Relaxed structures from a DFT study of Be on Ga's site at the As core of the Frank partial of vacancy type in GaAs (F-43m)

They can include metastable forms and reference structures, such as a clean host or a free molecule. Learned potentials proposed many of the starting structures, and made any amorphous part.

The defect in the dipole's cell (As308BeGa307, charge +1, net moment 0.3 μB), relaxed in r2SCAN:
616
Lattice="21.3215 -21.2769 -1.8854 20.0624 21.2769 1.9412 0 0 16.0337" pbc="T T T"
Ga 26.277 -11.044 0.037
As 26.284 -8.586 0.042
Ga 28.534 -7.629 0.014
As 33.075 -7.508 0.048
Ga 7.863 -6.615 0.042
As 28.513 -5.219 0.03
Ga 24.013 -4.545 0.049
As 7.91 -4.139 0.029
Ga 30.561 -3.9 0.041
Ga 10.276 -3.6 -0.034
Ga 3.346 -2.95 0.026
As 24.115 -2.111 0.045
Ga 29.555 -1.707 0.039
Ga 26.379 -1.224 0.026
As 3.492 -0.468 0.034
As 37.707 -0.365 0.048
As 19.095 -18.347 0.089
Ga 21.48 -17.582 0.088
As 21.569 -15.119 0.073
Ga 23.924 -14.339 0.06
Ga 16.939 -14.101 0.078
As 23.958 -11.876 0.056
As 16.994 -11.634 0.073
Ga 19.342 -10.951 0.069
Ga 12.428 -10.391 0.078
As 19.377 -8.501 0.068
As 12.442 -7.932 0.089
Ga 21.7 -7.757 0.06
Ga 14.81 -7.375 0.062
Ga 35.269 -6.29 0.061
As 21.712 -5.311 0.06
As 14.847 -4.936 0.061
Ga 17.201 -4.33 0.07
As 35.279 -3.757 0.056
Ga 37.635 -2.863 0.057
As 17.265 -1.912 0.087
Ga 19.582 -1.171 0.069
Ga 12.599 -0.626 0.105
Ga 15.08 2.143 0.257
As 12.805 1.688 1.235
As 11.811 3.928 1.724
As 7.316 6.179 1.944
Ga 9.521 7.385 1.907
As 9.565 9.894 1.916
Ga 11.679 11.261 1.942
Ga 27.434 -14.286 2.049
As 27.461 -11.786 2.049
Ga 29.687 -10.653 2.013
As 29.758 -8.183 2.032
Ga 25.147 -7.771 2.048
Ga 31.891 -6.815 2.044
As 25.151 -5.32 2.05
Ga 27.411 -4.398 2.032
As 31.891 -4.294 2.045
As 4.513 -3.811 2.027
Ga 6.903 -3.113 2.034
As 27.737 -1.967 2.034
As 7.191 -0.586 2.025
As 34.068 -0.315 2.041
Ga 4.805 0.336 2.012
Ga 38.947 0.449 2.049
Ga 31.883 0.989 2.03
As 23.011 1.181 2.043
Ga 25.317 1.956 2.031
As 4.94 2.829 1.982
As 32.155 3.476 2.021
Ga 7.334 3.631 1.959
Ga 34.539 4.03 2.023
As 25.312 4.365 2.021
As 18.558 4.529 2.031
Ga 27.655 4.936 2.018
Ga 13.977 5.138 1.989
Ga 20.843 5.313 2.02
As 34.645 6.52 2.013
As 27.725 7.371 2.003
As 13.996 7.553 1.954
As 20.849 7.75 1.993
Ga 30.104 7.876 2.007
Ga 16.257 8.525 1.973
Ga 23.163 8.491 1.995
As 30.121 10.336 1.998
As 23.188 10.934 1.982
As 16.275 10.977 1.958
Ga 25.527 11.621 1.987
Ga 18.584 11.843 1.968
As 25.562 14.069 1.976
As 18.622 14.302 1.958
Ga 20.964 15.098 1.966
As 21.037 17.559 1.957
As 22.667 -18.405 2.096
Ga 17.93 -17.493 2.092
As 25.096 -15.142 2.069
As 18.053 -15.013 2.081
Ga 20.413 -14.28 2.079
As 20.471 -11.816 2.072
As 13.541 -11.327 2.071
Ga 22.807 -11.048 2.062
Ga 15.895 -10.711 2.074
As 22.837 -8.59 2.061
As 15.919 -8.257 2.074
Ga 18.271 -7.623 2.072
As 8.96 -7.543 2.052
Ga 11.311 -6.94 2.063
As 18.3 -5.186 2.076
Ga 20.616 -4.454 2.065
As 11.326 -4.448 2.07
Ga 13.73 -4.073 2.055
Ga 34.057 -2.948 2.05
As 20.704 -2.018 2.065
As 13.722 -1.655 2.086
Ga 23.012 -1.246 2.052
Ga 16.123 -1.07 2.078
As 16.358 1.312 2.118
Ga 18.607 2.104 2.064
As 12.818 1.573 3.703
As 10.738 6.659 3.889
As 12.865 10.599 3.95
As 17.495 17.583 3.95
As 19.964 20.872 3.944
As 12.446 -7.921 4.044
Ga 28.516 -7.599 4.034
As 28.501 -5.197 4.043
Ga 30.559 -3.897 4.047
Ga 3.352 -2.945 4.023
Ga 29.552 -1.705 4.019
As 3.5 -0.462 3.993
Ga 1.157 0.399 3.99
As 30.542 0.493 4.039
Ga 35.36 0.51 4.036
As 26.415 1.149 4.045
As 8.541 2.804 3.993
As 35.612 3.044 4.032
Ga 3.734 3.659 3.98
Ga 10.826 4.012 4.043
As 28.741 4.121 4.041
As 15.159 4.479 4.015
As 21.928 4.457 4.032
Ga 31.128 4.483 4.037
Ga 24.233 5.201 4.04
Ga 17.41 5.346 4.017
As 31.208 6.945 4.016
Ga 33.572 7.486 4.019
As 24.276 7.631 4
As 17.426 7.774 3.982
Ga 12.784 8.115 3.966
Ga 26.615 8.29 3.986
Ga 19.724 8.588 3.992
As 26.643 10.726 3.985
As 19.742 11.034 3.976
Ga 29.017 11.27 3.998
Ga 15.091 11.717 3.962
Ga 22.07 11.805 3.982
As 15.134 14.209 3.952
As 22.12 14.262 3.971
Ga 24.474 14.99 3.98
Ga 17.451 15.109 3.959
Ga 19.864 18.394 3.956
As 19.098 -18.345 4.1
Ga 21.483 -17.584 4.102
As 21.566 -15.12 4.087
Ga 23.919 -14.341 4.079
Ga 16.937 -14.106 4.083
As 23.952 -11.877 4.07
As 16.994 -11.638 4.076
Ga 19.342 -10.952 4.076
Ga 26.266 -11.039 4.055
Ga 12.435 -10.379 4.059
As 26.277 -8.58 4.057
As 19.378 -8.501 4.074
Ga 21.702 -7.758 4.066
As 33.072 -7.484 4.053
Ga 14.811 -7.353 4.078
Ga 7.858 -6.61 4.055
Ga 35.27 -6.278 4.061
As 21.715 -5.312 4.067
As 14.839 -4.91 4.085
Ga 24.017 -4.547 4.056
Ga 17.197 -4.325 4.081
As 7.907 -4.133 4.054
As 35.279 -3.749 4.053
Ga 37.635 -2.858 4.063
As 24.118 -2.113 4.058
As 17.264 -1.907 4.074
Ga 19.581 -1.164 4.061
Ga 26.384 -1.232 4.051
As 37.707 -0.361 4.052
Ga 8.323 0.236 4.126
As 19.609 1.264 4.103
Ga 21.9 2.023 4.055
Ga 15.155 2.074 4.069
Ga 10.272 -3.597 4.175
Ga 12.787 -0.763 4.195
As 10.395 -1.18 4.807
Ga 28.627 1.829 4.799
Ga 9.499 7.447 5.827
As 7.31 6.207 5.939
As 9.546 9.946 5.898
Ga 11.673 11.294 5.934
Ga 29.679 -10.634 6.011
As 29.756 -8.168 6.037
As 4.478 -3.827 6.034
Ga 6.846 -3.12 6.044
As 6.953 -0.577 6.036
As 34.13 -0.343 6.05
Ga 4.674 0.362 6.016
Ga 31.942 0.869 6.04
Ga 25.247 1.914 6.042
As 4.931 2.845 5.99
As 32.153 3.413 6.029
Ga 7.338 3.666 5.99
Ga 34.525 4.021 6.034
As 25.352 4.345 6.026
As 18.507 4.536 6.044
Ga 13.902 5.038 6.027
Ga 27.68 5.069 6.022
Ga 20.809 5.299 6.03
As 34.642 6.513 6.026
As 13.998 7.485 5.967
As 27.711 7.468 6.01
As 20.854 7.74 5.993
Ga 30.108 7.895 6.014
Ga 16.242 8.502 5.983
Ga 23.167 8.49 5.999
As 30.129 10.351 6.005
As 23.187 10.932 5.987
As 16.274 10.964 5.969
Ga 25.531 11.601 5.994
Ga 18.582 11.838 5.977
As 25.563 14.056 5.986
As 18.623 14.301 5.966
Ga 20.965 15.099 5.971
As 21.042 17.561 5.96
As 22.676 -18.404 6.112
Ga 17.927 -17.491 6.101
As 25.107 -15.141 6.088
As 18.048 -15.01 6.091
Ga 20.407 -14.278 6.088
Ga 27.453 -14.291 6.071
As 20.468 -11.814 6.082
As 27.463 -11.787 6.062
As 13.531 -11.307 6.077
Ga 22.803 -11.044 6.074
Ga 15.894 -10.723 6.078
As 22.836 -8.586 6.072
As 15.919 -8.275 6.073
Ga 25.145 -7.765 6.062
As 8.969 -7.556 6.056
Ga 18.268 -7.63 6.079
Ga 11.354 -7.074 6.075
Ga 31.888 -6.798 6.051
As 25.152 -5.315 6.063
As 18.296 -5.195 6.082
As 11.411 -4.645 6.077
Ga 20.611 -4.462 6.072
Ga 27.413 -4.394 6.055
As 31.889 -4.278 6.056
Ga 13.755 -4.027 6.113
Ga 34.072 -2.959 6.058
As 20.679 -2.028 6.073
As 27.758 -1.965 6.051
Ga 22.992 -1.258 6.061
Ga 16.236 -1.047 6.107
Ga 38.955 0.45 6.057
As 22.971 1.168 6.058
Ga 18.449 2.112 6.096
As 12.013 3.487 6.135
As 13.894 -1.598 6.181
As 16.139 1.353 6.17
As 10.384 -1.167 7.335
Ga 28.629 1.833 7.273
Ga 8.331 0.247 7.942
As 10.666 6.893 7.861
Ga 12.81 8.183 7.944
As 12.867 10.649 7.943
As 7.912 -4.146 8.033
Ga 10.276 -3.597 7.976
Ga 3.353 -2.945 8.038
Ga 26.384 -1.228 8.047
As 3.5 -0.461 8.042
Ga 1.158 0.401 8.027
As 30.541 0.495 8.041
As 26.42 1.153 8.038
As 8.576 2.855 8.001
As 35.611 3.042 8.039
Ga 3.749 3.661 7.999
As 28.741 4.129 8.009
Ga 10.741 4.372 8.049
As 21.928 4.454 8.029
Ga 31.129 4.485 8.017
Ga 24.233 5.198 8.009
As 31.207 6.947 8.017
Ga 33.568 7.501 8.024
As 24.269 7.629 8.009
As 17.447 7.772 7.982
Ga 26.61 8.284 8.03
Ga 19.74 8.585 7.991
As 26.636 10.718 8.009
As 19.746 11.032 7.982
Ga 29.008 11.263 8.007
Ga 15.102 11.745 7.962
Ga 22.071 11.801 7.989
As 15.138 14.232 7.957
As 22.112 14.256 7.978
Ga 24.462 14.978 7.983
Ga 17.458 15.122 7.965
As 17.502 17.594 7.956
Ga 19.875 18.403 7.962
As 19.99 20.88 7.951
As 19.093 -18.345 8.107
Ga 21.477 -17.581 8.108
As 21.564 -15.118 8.094
Ga 23.916 -14.336 8.086
Ga 16.938 -14.099 8.094
As 23.952 -11.873 8.079
As 16.993 -11.631 8.089
Ga 19.341 -10.95 8.086
Ga 26.268 -11.034 8.066
Ga 12.426 -10.394 8.094
As 26.281 -8.578 8.067
As 19.376 -8.5 8.085
As 12.441 -7.937 8.104
Ga 21.7 -7.756 8.077
Ga 28.528 -7.613 8.057
As 33.069 -7.469 8.061
Ga 14.816 -7.397 8.082
Ga 7.86 -6.618 8.053
Ga 35.272 -6.272 8.074
As 21.713 -5.311 8.078
As 28.508 -5.207 8.061
As 14.857 -4.969 8.087
Ga 24.015 -4.545 8.068
Ga 17.203 -4.339 8.093
Ga 30.561 -3.898 8.066
As 35.28 -3.744 8.071
Ga 37.637 -2.856 8.073
As 24.118 -2.112 8.064
As 17.275 -1.923 8.121
Ga 29.556 -1.705 8.061
Ga 19.587 -1.176 8.094
Ga 12.706 -0.616 8.117
As 37.708 -0.36 8.064
Ga 35.36 0.509 8.062
As 19.609 1.254 8.068
Ga 21.898 2.02 8.063
As 15.114 4.499 8.079
Ga 17.389 5.342 8.056
Ga 14.99 2.102 8.234
As 12.621 1.726 8.849
Ga 9.464 7.561 9.843
As 14.089 7.651 9.943
As 9.522 10.021 9.921
Ga 11.678 11.315 9.939
As 4.502 -3.825 10.042
Ga 6.89 -3.149 10.037
As 7.165 -0.638 10.013
Ga 4.803 0.329 10.024
Ga 31.883 0.99 10.048
As 4.961 2.828 10.012
As 32.155 3.476 10.038
Ga 7.369 3.623 10.001
Ga 34.538 4.031 10.041
As 25.313 4.364 10.031
As 18.546 4.524 10.04
Ga 27.656 4.935 10.032
Ga 20.834 5.308 10.031
As 7.34 6.194 9.963
As 34.644 6.521 10.03
As 27.722 7.37 10.02
As 20.847 7.746 10.008
Ga 30.102 7.874 10.023
Ga 23.161 8.487 10.011
Ga 16.334 8.58 9.978
As 30.118 10.333 10.014
As 23.185 10.931 9.998
As 16.304 11.02 9.971
Ga 25.524 11.617 10.002
Ga 18.609 11.865 9.982
As 25.56 14.065 9.99
As 18.635 14.321 9.973
Ga 20.974 15.109 9.981
As 21.044 17.568 9.971
As 22.667 -18.407 10.112
Ga 17.927 -17.493 10.11
As 25.102 -15.145 10.086
As 18.049 -15.012 10.099
Ga 20.408 -14.279 10.098
Ga 27.444 -14.29 10.062
As 20.468 -11.816 10.091
As 27.461 -11.789 10.071
As 13.54 -11.328 10.088
Ga 22.803 -11.046 10.084
Ga 15.895 -10.716 10.096
Ga 29.685 -10.653 10.068
As 22.835 -8.588 10.081
As 15.92 -8.265 10.1
As 29.759 -8.184 10.072
Ga 25.144 -7.767 10.072
Ga 18.27 -7.628 10.092
As 8.953 -7.549 10.066
Ga 11.304 -6.951 10.079
Ga 31.892 -6.813 10.075
As 25.151 -5.317 10.073
As 18.301 -5.192 10.099
As 11.321 -4.465 10.081
Ga 20.616 -4.458 10.085
Ga 27.412 -4.396 10.065
As 31.891 -4.293 10.07
Ga 13.734 -4.123 10.085
Ga 34.058 -2.947 10.071
As 20.707 -2.022 10.089
As 27.74 -1.966 10.061
As 13.722 -1.729 10.093
Ga 23.014 -1.248 10.073
Ga 16.102 -1.087 10.102
As 34.068 -0.314 10.059
Ga 38.947 0.451 10.065
As 23.013 1.179 10.068
As 16.284 1.303 10.112
Ga 25.319 1.956 10.051
Ga 18.549 2.096 10.08
Ga 13.991 5.256 10.095
As 11.567 4.758 10.478
As 12.773 1.497 11.348
As 10.839 6.849 11.716
Ga 12.882 8.255 11.924
Ga 3.348 -2.953 12.038
Ga 29.555 -1.708 12.044
As 3.492 -0.471 12.002
Ga 1.152 0.397 12.006
Ga 15.069 2.116 12.032
As 8.54 2.622 12.028
As 35.609 3.043 12.049
Ga 3.734 3.655 11.999
As 21.936 4.454 12.037
Ga 17.449 5.351 12.042
As 31.206 6.945 12.033
Ga 33.571 7.486 12.037
As 24.271 7.629 12.018
As 17.437 7.781 12.004
Ga 26.611 8.287 12.003
Ga 19.735 8.588 12.014
As 12.884 10.692 11.951
As 26.638 10.721 12.002
As 19.745 11.035 11.994
Ga 29.012 11.265 12.014
Ga 15.123 11.759 11.973
Ga 22.072 11.802 12
As 15.144 14.238 11.966
As 22.117 14.258 11.988
Ga 24.469 14.979 11.996
Ga 17.462 15.124 11.975
As 17.5 17.593 11.966
Ga 19.868 18.399 11.971
As 19.965 20.875 11.957
As 19.094 -18.348 12.116
Ga 21.479 -17.586 12.116
As 21.567 -15.122 12.102
Ga 23.921 -14.343 12.094
Ga 16.935 -14.107 12.102
As 23.952 -11.878 12.088
As 16.993 -11.641 12.097
Ga 19.34 -10.954 12.095
Ga 26.267 -11.042 12.075
Ga 12.433 -10.381 12.077
As 26.279 -8.583 12.077
As 19.377 -8.504 12.094
As 12.443 -7.924 12.062
Ga 21.7 -7.759 12.086
Ga 28.522 -7.612 12.073
As 33.076 -7.499 12.076
Ga 14.81 -7.363 12.109
Ga 7.854 -6.618 12.072
Ga 35.272 -6.283 12.084
As 21.715 -5.314 12.087
As 28.506 -5.207 12.074
As 14.837 -4.922 12.12
Ga 24.015 -4.547 12.077
Ga 17.194 -4.33 12.1
As 7.896 -4.143 12.072
Ga 30.561 -3.901 12.075
As 35.28 -3.752 12.072
Ga 37.636 -2.859 12.082
As 24.119 -2.114 12.078
As 17.256 -1.911 12.092
Ga 19.574 -1.169 12.079
Ga 26.383 -1.229 12.07
Ga 12.703 -0.79 12.13
As 37.707 -0.361 12.069
Ga 8.223 0.131 12.137
As 30.544 0.491 12.057
Ga 35.359 0.508 12.055
As 26.419 1.151 12.063
As 19.58 1.26 12.109
Ga 21.88 2.021 12.067
Ga 11.024 3.053 12.126
As 28.74 4.121 12.057
As 15.185 4.505 12.051
Ga 31.127 4.483 12.054
Ga 24.239 5.198 12.05
Ga 10.265 -3.624 12.186
As 10.344 -1.196 12.814
Ga 28.631 1.83 12.817
As 7.326 6.141 13.924
Ga 9.561 7.271 13.889
As 9.602 9.827 13.885
Ga 29.733 -10.736 14.027
As 29.782 -8.243 14.05
Ga 4.648 0.345 14.031
As 4.932 2.824 13.997
As 32.151 3.412 14.047
Ga 7.354 3.597 14.022
As 25.352 4.347 14.041
As 18.553 4.532 14.047
Ga 13.952 5.109 14.031
Ga 27.68 5.068 14.039
Ga 20.845 5.299 14.041
As 34.641 6.512 14.044
As 13.997 7.544 13.966
As 27.71 7.467 14.027
As 20.853 7.74 14.02
Ga 30.106 7.894 14.031
Ga 16.256 8.521 14.003
Ga 23.166 8.49 14.021
As 30.127 10.35 14.023
As 23.185 10.93 14.007
As 16.278 10.978 13.985
Ga 11.68 11.271 13.963
Ga 25.53 11.598 14.012
Ga 18.587 11.844 13.995
As 25.559 14.051 14.004
As 18.623 14.304 13.983
Ga 20.965 15.098 13.988
As 21.038 17.559 13.976
As 22.671 -18.408 14.122
Ga 17.927 -17.493 14.118
As 25.118 -15.149 14.092
As 18.049 -15.012 14.108
Ga 20.408 -14.28 14.104
Ga 27.474 -14.31 14.069
As 20.469 -11.816 14.099
As 27.478 -11.809 14.066
As 13.53 -11.307 14.095
Ga 22.803 -11.046 14.09
Ga 15.892 -10.725 14.1
As 22.835 -8.588 14.089
As 15.92 -8.277 14.1
Ga 25.143 -7.767 14.078
As 8.969 -7.553 14.076
Ga 18.268 -7.631 14.098
Ga 11.355 -7.075 14.093
Ga 31.893 -6.827 14.077
As 25.151 -5.316 14.081
As 18.296 -5.196 14.1
As 11.406 -4.641 14.097
Ga 20.61 -4.462 14.089
Ga 27.41 -4.389 14.072
As 31.895 -4.3 14.076
Ga 13.739 -3.985 14.121
As 4.465 -3.84 14.053
Ga 6.829 -3.145 14.073
Ga 34.073 -2.968 14.079
As 20.677 -2.028 14.088
As 27.756 -1.961 14.069
Ga 22.989 -1.258 14.076
Ga 16.212 -1.039 14.11
As 6.913 -0.616 14.084
As 34.129 -0.348 14.068
Ga 38.954 0.447 14.075
Ga 31.942 0.868 14.058
As 22.967 1.169 14.064
As 16.069 1.361 14.15
Ga 25.244 1.917 14.054
Ga 18.411 2.111 14.093
Ga 34.523 4.021 14.052
As 13.845 -1.522 14.166
As 11.836 3.896 14.221
As 10.318 -1.149 15.346
Ga 28.628 1.832 15.29
As 10.702 6.657 15.928
Ga 8.281 0.311 15.96
Ga 1.153 0.396 16.046
As 26.416 1.156 16.05
As 8.613 2.877 16.012
Ga 3.743 3.653 16.003
As 28.739 4.128 16.028
Be 10.586 4.297 15.958
As 15.196 4.519 16.038
Ga 31.128 4.485 16.035
Ga 24.24 5.199 16.029
As 31.207 6.947 16.034
Ga 33.568 7.5 16.042
As 24.272 7.63 16.029
As 17.432 7.775 16.012
Ga 12.765 8.103 15.969
Ga 26.612 8.285 16.048
Ga 19.73 8.587 16.017
As 12.855 10.593 15.969
As 26.637 10.719 16.028
As 19.741 11.031 16.002
Ga 29.009 11.265 16.026
Ga 15.086 11.719 15.984
Ga 22.067 11.797 16.009
As 15.132 14.213 15.977
As 22.106 14.251 15.997
Ga 24.455 14.969 16.001
Ga 17.452 15.112 15.984
As 17.498 17.586 15.974
Ga 19.871 18.397 15.98
As 19.987 20.875 15.968
As 30.54 0.493 16.057
Ga 35.36 0.506 16.079
As 19.603 1.259 16.06
Ga 21.896 2.022 16.066
As 35.61 3.04 16.056
As 21.938 4.456 16.051
Ga 17.461 5.349 16.051
